Calculated properties

Compound, Symmetry, Theory, Remark, Electron effective mass [m_e]
Sn₃S₄Se₂, C2/m, mBEEF, doubtful, 0.45
Al₃P₂As, P3m1, PBEsol+D3, -, 0.31
KGaSn, P6₃/mmc, DFT (r2SCAN), doubtful: the gap is so narrow that the bands may be inverted, 0.02
ZnCdSn₃O₈, Cm, DFT (r2SCAN), -, 0.25
CaGa₂SiPN₃, Cm, DFT (r2SCAN), -, 0.25
LiPbSeI, R3m, rMS-RPBEl, -, 0.36
GeZr₂O₆, Cm, DFT (r2SCAN), -, 0.74
Cu₂In₂STe₃, C2, DFT (r2SCAN), -, 0.06
ordered BaS₀.₂₅Se₀.₇₅, R3̄m, TASK, -, 0.44
PbB₂Se₃S, C2, DFT (LDA), -, 0.30
Sr₅Ca₃Ru₂N₈, P1, hybrid DFT (HSE06), doubtful, 1.08
MgZnCd₂S₂Se₂, Pm, r²SCAN+rVV10, -, 0.16
Ba₃TiSn₂O₉, P3̄m1, AM05, -, 0.35
BaMg2S3, P-3m1, HLE17, -, 0.63
Ag₂PbI₄, C2/m, GFN1-xTB (tight binding), doubtful: it relaxed to a cell whose proportions differ from the given one's by over 8%, 0.46
In₂BiSbO₈, Immm, TASK, -, 0.21
AsGaO₂S, P4mm, DFT (r2SCAN), -, 0.26
Cu₂CdGeS₂Te₂, C2, DFT (r2SCAN), -, 0.08
Hf₃TeSe₅, P31m, rev-vdW-DF2, doubtful: the gap is so narrow that the bands may be inverted, 0.41
ScGaO₃, R32, LDA (VWN), -, 0.46
YAgSe₂, P3̄m1, DFT (LDA), -, 0.35
Rb2Pt3Te4, Fmmm, DFT (LDA), -, 0.41
Ga₆AlN₇, I4̄m2, DFT (LDA), -, 0.19
Ba₂Bi₂S₅, C2/m, AM05, -, 0.32